According to DFT (r2SCAN), Mn$_{3}$TaHf$_{2}$ in P6$_{3}$/mmc has a Hf 5d contribution to N(E$_{F}$) in states per eV per Hf atom of 0.79, a Ta 5d contribution to N(E$_{F}$) in states per eV per Ta atom of 0.53 and a Mn 3d contribution to N(E$_{F}$) in states per eV per Mn atom of 0.56.
At the DFT (r2SCAN) level, Al3Si in Pm-3m shows an Al 3p contribution to N(E$_{F}$) in states per eV per Al atom of 0.24 and a Si 3p contribution to N(E$_{F}$) in states per eV per Si atom of 0.19.
According to DFT (r2SCAN), CuPt$_{4}$Mg$_{2}$Si$_{3}$ in P$\bar{4}$m2 has a Pt 5d contribution to N(E$_{F}$) in states per eV per Pt atom of 0.19, a Cu 3d contribution to N(E$_{F}$) in states per eV per Cu atom of 0.13 and a Si 3p contribution to N(E$_{F}$) in states per eV per Si atom of 0.44.
At the DFT (r2SCAN) level, Sn$_{3}$GaMg$_{2}$ in P4/mmm shows a Ga 4s contribution to N(E$_{F}$) in states per eV per Ga atom of 0.14, a Ga 4p contribution to N(E$_{F}$) in states per eV per Ga atom of 0.28, a Sn 5s contribution to N(E$_{F}$) in states per eV per Sn atom of 0.074 and a Sn 5p contribution to N(E$_{F}$) in states per eV per Sn atom of 0.50.
At the DFT (r2SCAN) level, Nb$_{3}$Ba$_{4}$O$_{12}$ in P6$_{3}$mc shows a Ba 5d contribution to N(E$_{F}$) in states per eV per Ba atom of 0.028, a Nb 4d contribution to N(E$_{F}$) in states per eV per Nb atom of 0.003 and an O 2p contribution to N(E$_{F}$) in states per eV per O atom of 0.53.
At the DFT (r2SCAN) level, NiNb$_{4}$C$_{2}$ in Cmcm shows a Nb 4d contribution to N(E$_{F}$) in states per eV per Nb atom of 0.70, a Ni 3d contribution to N(E$_{F}$) in states per eV per Ni atom of 0.79 and a C 2p contribution to N(E$_{F}$) in states per eV per C atom of 0.10.
At the r2SCAN+rVV10 level, Ba12P6N in R-3 shows a Ba 5d contribution to N(E$_{F}$) in states per eV per Ba atom of 0.48, a P 3p contribution to N(E$_{F}$) in states per eV per P atom of 0.075 and a N 2p contribution to N(E$_{F}$) in states per eV per N atom of 0.017.
At the r2SCAN+rVV10 level, PaHg$_{2}$Br$_{5}$ in I4/mmm shows a Hg 5d contribution to N(E$_{F}$) in states per eV per Hg atom of 0.008, a Pa 6d contribution to N(E$_{F}$) in states per eV per Pa atom of 0.004, a Pa 5f contribution to N(E$_{F}$) in states per eV per Pa atom of 4.42 and a Br 4p contribution to N(E$_{F}$) in states per eV per Br atom of 0.001.
According to DFT (r2SCAN), Mo$_{5}$P$_{4}$ in I4/m has a Mo 4d contribution to N(E$_{F}$) in states per eV per Mo atom of 0.54 and a P 3p contribution to N(E$_{F}$) in states per eV per P atom of 0.087.
At the DFT (r2SCAN) level, AgPt$_{4}$Ca$_{5}$ in P4/mmm shows a Ca 3d contribution to N(E$_{F}$) in states per eV per Ca atom of 0.12, a Pt 5d contribution to N(E$_{F}$) in states per eV per Pt atom of 0.074 and an Ag 4d contribution to N(E$_{F}$) in states per eV per Ag atom of 0.017.
According to r2SCAN+rVV10, AgScTe3 in P21/m has an Ag 4d contribution to N(E$_{F}$) in states per eV per Ag atom of 0.011, a Sc 3d contribution to N(E$_{F}$) in states per eV per Sc atom of 0.088, a Te 5s contribution to N(E$_{F}$) in states per eV per Te atom of 0.005 and a Te 5p contribution to N(E$_{F}$) in states per eV per Te atom of 0.096.
At the DFT (r2SCAN) level, Sn$_{4}$IrRhEu$_{2}$ in Amm2 shows a Eu 5d contribution to N(E$_{F}$) in states per eV per Eu atom of 0.35, a Eu 4f contribution to N(E$_{F}$) in states per eV per Eu atom of 0.81, a Rh 4d contribution to N(E$_{F}$) in states per eV per Rh atom of 0.40, an Ir 5d contribution to N(E$_{F}$) in states per eV per Ir atom of 0.44, a Sn 5s contribution to N(E$_{F}$) in states per eV per Sn atom of 0.050 and a Sn 5p contribution to N(E$_{F}$) in states per eV per Sn atom of 0.25.